Simulation summary

barium gallium germanide Ba4GaGe7 in P-6m2 by GGA-PBEsol → density of states within about 0.4 eV of the Fermi level 0.530 states/eV per atom, highest zone-centre vibration of the computed cell 218.9 cm⁻¹
Sc10Sb3As3 in P-62m, neutral antisite Sc on the As sublattice, 32-atom cell by r2SCAN+D3(BJ)+SOC → density of states within about 0.4 eV of the Fermi level 0.854 states/eV per atom
SrCaGa4 intermetallic in F-43m, neutral vacancy on the Sr sublattice, 48-atom cell by r2SCAN+SOC (remark: doubtful) → density of states within about 0.4 eV of the Fermi level 0.506 states/eV per atom
CaPtAuAl2 in P4/nmm, neutral Al interstitial, 30-atom cell by r2SCAN+SOC → density of states within about 0.4 eV of the Fermi level 0.412 states/eV per atom
vanadium fluoride VF3 in Pm-3m, neutral native F interstitial, 32-atom cell by r²SCAN (remark: doubtful) → density of states within about 0.4 eV of the Fermi level 0.708 states/eV per atom
Pd3Al intermetallic in I4/mcm, neutral vacancy on the Al sublattice, 32-atom cell by r2SCAN+SOC → density of states within about 0.4 eV of the Fermi level 0.604 states/eV per atom
SrGa6 intermetallic in P4/mmm by HSEsol → density of states within about 0.4 eV of the Fermi level 0.257 states/eV per atom
titanium niobium germanide TiNbGe in P4/nmm, substitutional Sc impurity at the Ti site, 1 in 8 by HSE12 → density of states within about 0.4 eV of the Fermi level 0.464 states/eV per atom